DFT results

Compound; Symmetry; Theory; Calculated Eg [eV]
Ca2TlAsTe4; Cm; r2SCAN; 1.01